Relaxed structures from a DFT study of As on N's site at the perfect screw dislocation in BN (F-43m)

They can include metastable forms and reference structures, such as a clean host or a free molecule. Learned potentials proposed many of the starting structures, and made any amorphous part.

The defect in the dipole's cell (AsB288N287, charge -2), relaxed in r2SCAN:
576
Lattice="13.5706 -12.5353 1.2763 13.1723 12.5353 -1.2763 0 0 10.2107" pbc="T T T"
B 9.38 6.492 -0.492
N 9.385 8.026 -0.479
N 10.881 3.881 -0.354
B 18.262 6.563 -0.419
B 10.858 8.57 -0.361
N 15.317 3.927 -0.261
B 12.358 4.415 -0.309
B 16.791 4.464 -0.309
N 12.352 5.978 -0.339
N 16.784 6.032 -0.345
B 13.825 6.516 -0.311
N 13.82 8.08 -0.292
B 15.288 8.62 -0.281
N 10.863 10.122 -0.284
B 15.334 2.357 -0.175
N 15.273 10.188 -0.208
B 12.315 10.674 -0.192
N 13.87 1.818 -0.147
N 12.465 -0.295 0.033
B 9.505 0.195 0.013
B 13.908 0.247 -0.012
B 2.749 0.284 0.013
B 18.275 0.279 -0.019
B 16.902 -1.817 0.186
N 8.151 -0.383 0.25
B 7.049 0.391 0.239
N 2.714 1.851 0.159
B 4.16 2.4 0.243
N 11.039 -2.401 0.255
N 4.159 3.951 0.333
N 19.889 -2.413 0.43
B 5.636 4.477 0.449
N 9.569 -4.48 0.462
B 19.914 -3.935 0.485
B 8.082 -1.855 0.485
N 7.131 1.867 0.5
As 21.349 -0.196 0.616
B 21.944 2.385 0.626
N 22 3.924 0.551
B 7.129 6.535 0.59
B 21.426 -2.057 0.667
B 6.572 -3.893 0.773
N 6.571 -2.328 0.817
B 8.65 2.333 0.788
N 8.642 3.891 0.759
N 10.128 5.962 0.835
N 19.003 6.054 0.817
N 5.086 -4.409 0.872
N 20.419 2.017 0.941
B 10.133 4.408 0.861
B 19 4.501 0.857
B 11.607 6.496 0.912
B 16.043 6.543 0.949
N 11.606 8.052 0.932
N 13.104 3.9 1.002
N 17.525 3.96 0.962
B 14.577 4.438 1.002
N 14.569 6.005 0.969
N 16.036 8.11 0.966
B 13.073 8.594 0.991
B 3.555 -1.805 1.077
N 11.66 1.794 1.083
N 16.067 1.845 1.128
B 13.122 2.333 1.086
B 17.532 2.388 1.065
N 13.066 10.156 1.065
B 14.517 10.703 1.108
N 25.879 -0.296 1.22
N 3.505 -0.233 1.244
N 10.286 -0.32 1.346
N 14.645 -0.27 1.304
N 18.855 -0.24 1.32
B 11.714 0.221 1.269
B 0.56 0.252 1.277
B 4.925 0.326 1.325
B 16.088 0.271 1.267
B 23.038 0.323 1.258
B 14.693 -1.837 1.433
N 11.889 -10.736 1.457
B 13.326 -10.198 1.463
B 13.256 -3.94 1.55
N 13.238 -2.378 1.47
N 17.649 -2.351 1.541
B 10.294 -1.878 1.529
N 4.91 1.881 1.517
N 13.306 -8.627 1.552
B 14.767 -8.092 1.555
N 14.758 -6.53 1.584
B 11.794 -6.033 1.636
B 16.229 -5.995 1.605
N 11.788 -4.474 1.607
N 16.214 -4.439 1.582
B 17.688 -3.906 1.619
B 19.11 -1.798 1.556
B 20.089 0.542 1.627
N 22.862 1.849 1.62
B 10.323 -8.119 1.701
N 10.316 -6.555 1.717
N 19.208 -6.514 1.747
N 8.833 -2.414 1.707
B 6.367 2.414 1.7
B 8.824 -3.945 1.781
N 6.389 3.946 1.775
N 20.696 -4.456 1.852
B 7.886 4.442 1.943
B 21.232 4.478 1.925
N 7.887 5.991 1.936
B 7.322 -5.986 1.968
N 7.326 -4.43 1.968
B 22.203 -3.957 2.023
N 22.206 -2.433 2.059
N 19.726 4.031 2.115
B 9.38 6.5 2.058
B 18.261 6.569 2.14
N 9.383 8.043 2.07
B 4.337 -3.892 2.203
B 5.789 -1.789 2.247
N 9.429 1.777 2.228
B 19.723 2.493 2.223
N 10.882 3.881 2.198
B 12.359 4.415 2.243
B 16.789 4.469 2.247
N 12.353 5.978 2.213
N 16.783 6.035 2.21
B 13.826 6.516 2.241
B 10.856 8.58 2.187
N 4.321 -2.321 2.278
B 23.67 -1.869 2.251
B 10.898 2.314 2.282
N 15.316 3.929 2.294
N 13.822 8.08 2.26
B 15.289 8.62 2.271
N 10.857 10.133 2.262
N 15.274 10.188 2.344
N 13.869 1.818 2.408
N 18.239 1.902 2.363
B 15.331 2.359 2.382
B 12.311 10.676 2.357
N 1.315 -0.264 2.515
N 23.709 -0.31 2.45
N 5.701 -0.201 2.526
B 13.906 0.248 2.546
B 25.116 0.226 2.546
N 12.464 -0.294 2.589
N 16.788 -0.245 2.608
B 9.506 0.196 2.566
B 2.748 0.285 2.566
B 18.216 0.289 2.555
N 14.087 -10.712 2.698
B 15.532 -10.168 2.735
B 12.494 -1.859 2.726
B 16.894 -1.813 2.748
N 2.715 1.853 2.712
B 11.114 -10.18 2.83
N 15.518 -8.604 2.821
N 14.002 -4.454 2.837
B 15.469 -3.917 2.828
N 11.04 -2.399 2.809
N 15.439 -2.358 2.753
N 8.152 -0.382 2.803
B 7.05 0.392 2.792
B 4.161 2.401 2.795
N 11.093 -8.621 2.913
B 12.555 -8.105 2.865
B 16.984 -8.063 2.873
N 12.545 -6.544 2.89
N 16.98 -6.508 2.903
B 14.013 -6.013 2.862
B 11.045 -3.954 2.897
N 4.161 3.954 2.885
B 9.569 -6.024 3.044
B 18.461 -5.975 2.974
N 9.57 -4.475 3.015
N 18.452 -4.42 2.951
B 19.943 -3.88 3.037
N 19.927 -2.319 2.974
B 8.082 -1.854 3.039
B 5.638 4.481 3.001
N 7.131 1.868 3.052
B 21.979 2.393 3.139
N 22.012 3.939 3.101
B 7.132 6.543 3.138
N 8.077 -6.51 3.182
B 20.386 0.459 3.235
B 6.572 -3.89 3.327
B 21.455 -1.8 3.269
B 8.65 2.334 3.341
N 8.643 3.892 3.31
N 5.085 -4.405 3.427
N 6.571 -2.326 3.371
N 20.505 1.997 3.441
B 10.133 4.409 3.411
B 18.998 4.511 3.42
N 10.128 5.963 3.383
N 19.001 6.062 3.384
N 21.549 -0.371 3.526
N 17.522 3.969 3.524
N 14.569 6.006 3.523
B 11.607 6.497 3.461
B 16.042 6.544 3.504
N 11.608 8.053 3.48
N 16.036 8.11 3.52
B 13.075 8.594 3.541
B 3.556 -1.805 3.63
N 11.66 1.794 3.637
B 13.122 2.334 3.642
B 17.527 2.399 3.618
N 13.105 3.901 3.556
B 14.577 4.439 3.556
N 13.068 10.156 3.614
N 16.064 1.851 3.691
B 14.519 10.702 3.658
N 25.872 -0.293 3.776
N 3.506 -0.232 3.796
B 11.714 0.222 3.825
B 22.849 0.194 3.811
B 0.558 0.253 3.83
B 16.084 0.276 3.835
N 10.287 -0.319 3.9
N 14.644 -0.268 3.871
N 19.018 -0.208 3.858
B 4.926 0.327 3.877
N 11.881 -10.729 4.019
B 13.325 -10.194 4.02
N 13.24 -2.377 4.026
B 14.696 -1.835 3.991
N 13.307 -8.625 4.106
B 14.769 -8.089 4.109
N 14.762 -6.527 4.137
N 16.223 -4.43 4.135
B 13.258 -3.938 4.104
N 17.672 -2.33 4.091
B 10.295 -1.878 4.083
B 19.148 -1.753 4.096
N 4.91 1.882 4.069
B 11.796 -6.03 4.191
B 16.234 -5.988 4.158
N 11.79 -4.472 4.162
B 17.704 -3.889 4.17
N 22.807 1.791 4.173
B 10.326 -8.107 4.256
N 10.32 -6.549 4.272
N 19.212 -6.507 4.298
B 8.825 -3.943 4.336
N 8.833 -2.413 4.261
B 6.367 2.414 4.252
N 6.389 3.947 4.326
N 20.704 -4.442 4.4
B 7.321 -5.98 4.528
N 7.326 -4.427 4.524
B 7.886 4.442 4.494
B 21.242 4.46 4.473
N 7.887 5.991 4.486
B 22.205 -3.943 4.57
N 22.224 -2.424 4.625
B 9.381 6.496 4.606
N 9.388 8.034 4.617
B 19.764 2.422 4.727
N 10.882 3.881 4.749
N 19.746 3.983 4.657
B 18.262 6.568 4.697
B 10.862 8.572 4.738
B 4.337 -3.891 4.758
N 4.321 -2.32 4.832
B 23.676 -1.879 4.814
B 5.788 -1.789 4.801
N 9.428 1.777 4.78
B 10.898 2.314 4.835
B 12.358 4.416 4.796
B 16.789 4.469 4.803
N 12.352 5.978 4.764
N 16.782 6.036 4.767
B 13.826 6.517 4.794
N 13.821 8.08 4.812
B 15.288 8.62 4.824
N 10.873 10.12 4.814
N 18.281 1.883 4.897
B 15.333 2.361 4.938
N 15.316 3.931 4.85
N 15.274 10.187 4.896
B 12.319 10.671 4.907
N 23.689 -0.326 5.004
N 13.871 1.82 4.965
N 1.318 -0.264 5.065
N 12.466 -0.293 5.145
N 5.701 -0.201 5.078
N 16.854 -0.239 5.15
B 9.506 0.195 5.119
B 13.909 0.249 5.104
B 25.101 0.219 5.09
B 2.75 0.285 5.117
B 18.307 0.313 5.062
N 14.087 -10.712 5.251
B 15.533 -10.167 5.288
N 15.453 -2.351 5.305
B 12.496 -1.859 5.28
B 16.921 -1.805 5.297
B 7.049 0.392 5.344
N 2.716 1.852 5.263
B 4.161 2.4 5.347
B 11.093 -10.22 5.379
N 15.519 -8.603 5.373
B 12.549 -8.115 5.418
B 16.985 -8.062 5.426
N 12.543 -6.549 5.443
B 14.014 -6.014 5.415
N 14.005 -4.453 5.389
B 15.477 -3.913 5.38
N 11.04 -2.399 5.363
N 8.151 -0.382 5.356
N 4.161 3.953 5.437
N 11.079 -8.642 5.465
N 16.982 -6.506 5.455
B 18.463 -5.974 5.526
N 18.457 -4.42 5.503
B 11.045 -3.955 5.451
N 19.949 -2.339 5.539
B 9.568 -6.027 5.598
N 9.57 -4.477 5.569
B 19.95 -3.888 5.59
B 8.082 -1.854 5.592
N 7.131 1.867 5.604
B 22.015 2.325 5.625
N 22.009 3.902 5.648
B 5.638 4.479 5.553
N 8.077 -6.519 5.736
B 7.132 6.536 5.691
B 21.462 -1.854 5.824
B 6.572 -3.89 5.883
N 6.57 -2.326 5.925
N 20.509 1.87 5.946
B 8.65 2.333 5.893
N 8.642 3.89 5.862
N 10.129 5.958 5.934
N 19.007 6.043 5.931
N 5.085 -4.405 5.984
N 21.534 -0.386 6.049
B 10.133 4.407 5.963
B 19.012 4.478 5.964
B 11.608 6.494 6.014
N 11.609 8.049 6.034
B 20.428 0.382 6.127
N 13.103 3.902 6.109
N 17.532 3.954 6.073
B 14.576 4.44 6.109
N 14.567 6.006 6.076
B 16.041 6.544 6.057
N 16.035 8.111 6.073
B 13.075 8.592 6.095
B 3.556 -1.805 6.183
N 11.659 1.794 6.189
N 16.083 1.846 6.239
B 13.121 2.335 6.194
B 17.552 2.384 6.166
N 13.07 10.154 6.168
B 14.52 10.702 6.212
N 25.879 -0.298 6.318
N 3.507 -0.233 6.348
B 22.89 0.184 6.328
N 14.665 -0.267 6.418
N 19.082 -0.219 6.42
B 11.713 0.222 6.377
B 0.562 0.251 6.377
B 4.926 0.326 6.43
B 16.123 0.276 6.38
B 14.705 -1.833 6.541
N 10.285 -0.32 6.453
N 11.876 -10.741 6.566
B 13.322 -10.2 6.569
N 13.244 -2.376 6.577
N 17.687 -2.332 6.645
B 10.294 -1.879 6.636
N 4.91 1.88 6.621
N 13.303 -8.63 6.658
B 14.767 -8.091 6.661
N 14.761 -6.528 6.689
B 11.794 -6.036 6.743
B 16.235 -5.989 6.71
N 11.79 -4.475 6.714
N 16.226 -4.43 6.687
B 13.26 -3.939 6.656
B 17.708 -3.893 6.722
B 19.174 -1.792 6.67
N 22.825 1.76 6.693
B 10.32 -8.127 6.809
N 10.316 -6.56 6.824
N 19.211 -6.511 6.85
N 8.832 -2.415 6.814
B 6.366 2.413 6.804
B 8.824 -3.947 6.889
N 6.388 3.943 6.878
N 20.706 -4.455 6.952
B 7.885 4.438 7.047
B 21.249 4.434 7.018
N 7.886 5.983 7.039
B 7.323 -5.992 7.078
N 7.325 -4.433 7.077
B 22.212 -3.966 7.115
N 22.237 -2.456 7.156
N 19.76 3.946 7.199
B 9.382 6.486 7.158
B 18.264 6.56 7.243
N 9.39 8.016 7.166
B 4.337 -3.891 7.311
N 9.427 1.777 7.333
B 19.768 2.376 7.308
N 10.881 3.881 7.303
B 12.357 4.416 7.349
N 12.351 5.977 7.319
N 16.784 6.031 7.315
B 13.825 6.516 7.347
B 10.861 8.566 7.293
N 4.32 -2.32 7.385
B 23.693 -1.897 7.357
B 5.788 -1.79 7.354
B 10.897 2.314 7.387
N 15.318 3.928 7.399
B 16.792 4.462 7.352
N 13.82 8.08 7.366
B 15.287 8.62 7.377
N 10.869 10.116 7.37
N 23.723 -0.345 7.525
N 13.873 1.819 7.513
N 18.296 1.863 7.456
B 15.338 2.358 7.486
N 15.273 10.188 7.45
B 12.319 10.67 7.462
N 1.32 -0.265 7.615
N 5.7 -0.202 7.631
B 13.913 0.248 7.65
B 25.125 0.212 7.629
N 12.467 -0.294 7.693
N 16.877 -0.245 7.701
B 9.505 0.195 7.671
B 2.75 0.284 7.669
B 18.347 0.295 7.653
N 14.088 -10.714 7.799
B 15.532 -10.169 7.838
B 12.496 -1.859 7.83
B 16.926 -1.811 7.85
N 2.715 1.851 7.815
B 11.096 -10.233 7.926
N 15.517 -8.605 7.925
N 14.004 -4.455 7.941
B 15.477 -3.915 7.931
N 11.04 -2.401 7.914
N 15.455 -2.353 7.855
N 8.15 -0.383 7.908
B 7.049 0.391 7.897
B 4.16 2.399 7.9
N 11.077 -8.651 8.018
B 12.546 -8.12 7.971
B 16.983 -8.065 7.978
N 12.54 -6.553 7.995
N 16.98 -6.51 8.007
B 14.012 -6.017 7.967
B 11.044 -3.958 8.002
N 4.159 3.95 7.99
B 9.567 -6.035 8.149
B 18.461 -5.981 8.078
N 9.569 -4.482 8.121
N 18.456 -4.427 8.056
B 19.95 -3.902 8.143
N 19.946 -2.349 8.084
B 8.081 -1.856 8.144
B 5.635 4.475 8.105
N 7.13 1.866 8.157
B 22 2.323 8.216
N 22.01 3.898 8.205
B 7.128 6.526 8.243
N 8.078 -6.534 8.285
B 21.483 -1.869 8.326
B 6.572 -3.894 8.433
B 8.649 2.333 8.446
N 8.642 3.89 8.416
N 5.085 -4.41 8.533
N 6.57 -2.328 8.477
N 21.623 -0.444 8.458
N 20.522 1.861 8.542
B 10.132 4.407 8.518
B 19.01 4.477 8.509
N 10.127 5.959 8.492
N 19.007 6.039 8.474
N 17.531 3.95 8.619
N 14.568 6.005 8.628
B 11.606 6.494 8.569
B 16.042 6.542 8.607
N 11.606 8.049 8.59
N 16.035 8.109 8.624
B 13.073 8.593 8.649
B 3.555 -1.805 8.736
N 11.66 1.794 8.741
B 13.122 2.334 8.744
B 17.546 2.379 8.72
N 13.104 3.901 8.661
B 14.576 4.438 8.66
N 13.067 10.155 8.723
B 22.935 0.149 8.813
N 16.077 1.843 8.785
B 14.518 10.702 8.766
N 25.888 -0.3 8.868
N 3.506 -0.233 8.902
B 0.566 0.25 8.929
B 11.714 0.221 8.927
B 16.108 0.269 8.923
N 10.285 -0.32 9.004
N 14.655 -0.27 8.959
N 19.083 -0.242 9.006
B 4.925 0.326 8.983
B 20.552 0.328 9.038
N 11.888 -10.747 9.11
B 13.325 -10.202 9.119
N 13.241 -2.378 9.128
B 14.699 -1.836 9.089
N 13.302 -8.632 9.21
B 14.765 -8.093 9.213
N 14.758 -6.531 9.241
N 16.22 -4.436 9.238
B 13.257 -3.941 9.207
N 17.675 -2.344 9.196
B 10.294 -1.879 9.187
B 19.157 -1.81 9.219
N 22.861 1.744 9.217
N 4.909 1.88 9.175
B 11.792 -6.038 9.295
B 16.231 -5.995 9.262
N 11.788 -4.476 9.265
B 17.698 -3.904 9.274
B 10.32 -8.131 9.362
N 10.316 -6.562 9.376
N 19.207 -6.518 9.403
B 8.823 -3.948 9.44
N 8.832 -2.416 9.365
B 6.366 2.413 9.358
N 6.387 3.944 9.432
N 20.696 -4.471 9.505
B 7.324 -5.996 9.625
N 7.326 -4.435 9.626
B 7.885 4.439 9.601
B 21.24 4.448 9.569
N 7.885 5.986 9.595
B 22.213 -3.995 9.662
N 22.232 -2.506 9.704
N 19.744 3.976 9.747
B 4.337 -3.893 9.861
N 4.32 -2.321 9.937
B 23.688 -1.9 9.922
B 5.788 -1.79 9.905
N 9.428 1.777 9.886
B 10.898 2.314 9.94
B 19.739 2.421 9.869
N 18.269 1.868 10.003
N 23.743 -0.336 10.079
N 1.317 -0.265 10.171
N 5.7 -0.202 10.184
N 16.822 -0.249 10.232
B 25.131 0.215 10.182
N 14.089 -10.715 10.352
B 15.532 -10.17 10.392
N 15.443 -2.359 10.406
B 12.494 -1.86 10.382
B 11.101 -10.236 10.472
N 15.516 -8.607 10.478
B 12.546 -8.119 10.523
B 16.98 -8.068 10.531
N 12.54 -6.552 10.547
B 14.011 -6.018 10.519
N 14.001 -4.457 10.493
B 15.47 -3.92 10.484
N 11.078 -8.649 10.571
N 16.974 -6.517 10.56
B 18.451 -5.992 10.631
N 18.435 -4.449 10.609
B 11.044 -3.957 10.554
B 9.567 -6.032 10.7
N 8.077 -6.527 10.836
